First-principles data

## gas-phase reaction Si(CH3)3(OCH3) + Si(OH)(OSiH3)3 → Si(CH3)3(OSi(OSiH3)3) + CH3OH, second reactant: a molecular model of a lone silanol; surface modeled: silica
PW6B95-D3(BJ)//ωB97X-D3(BJ) results
remark: not checked against measurements
ΔH of reaction at 298 K: -29.1 kJ mol⁻¹

## the gas-phase reaction Ru(EtCp)2 → Ru(EtCp) + EtCp
r2SCAN+rVV10//PBE0-D3(BJ) results
remark: not checked against measurements
molar reaction enthalpy at 298 K: 576.4 kJ mol⁻¹